DFT results

- InGaZnO4 (amorphous, quench rate = 270 K/ps), O atom (bonded to 1 In and 3 Zn at 1.97 to 2.15 Å) (the lower in coupling of 2 such), pristine structure from quench run 1: LAK on r²SCAN geometries (remark: such values missed their lab check; a learned potential made the glass) quadrupole coupling C_Q of ¹⁷O -1.30 MHz